Calculated properties

## amorphous SiO2 with 4.1 Si-CH3 per nm², one impact of a neutral 25 eV Ar atom, incident along the normal, on a line that passes 1.54 Å from O 3.2 Å below the top and 1.40 Å from O 5.8 Å below the top, slab at 0 K, at the moment of the greatest force on the projectile
r2SCAN molecular dynamics results
remark: the total energy wasn't well conserved; one trajectory, not a mean; a learned potential made the glass
E_kin,proj: 3.25 eV

## clean Si(100)-p(2×2) with buckled dimers, one impact of a neutral 35 eV Ar atom, incident along the normal, aimed at a point 0.1 Å from the middle of the widest gap between the top atoms, on a line that passes 2.00 Å from Si 1.4 Å below the top and 0.10 Å from Si 2.7 Å below the top, slab at 0 K, depths below the host's highest atom, negative above it
r2SCAN molecular dynamics results
remark: one trajectory, not a mean
E_kin,proj(t = 31.1 fs): 9.84 eV
E_kin,proj(t = 38.8 fs): 1.28 eV
E_kin,proj(t = 201.2 fs): 0.11 eV
E_kin,proj(t = 369.2 fs): 0.20 eV
E_kin,proj(t = 528.2 fs): 0.68 eV
E_kin,proj(t = 651.2 fs): 0.96 eV

## β-Si3N4(0001) with 6.0 NH2 and 6.0 NH per nm², after 4.0 exchanges per nm² of NH2 for F, one impact of a neutral 25 eV Ar atom, incident along the normal, aimed at a point 0.1 Å from the highest Si atom, on a line that passes 0.54 Å from H 0.8 Å above the top and 0.95 Å from N at the top, slab at 0 K, at the moment of the greatest force on the projectile
r2SCAN molecular dynamics results
remark: the total energy wasn't well conserved; one trajectory, not a mean
E_kin,proj: 3.28 eV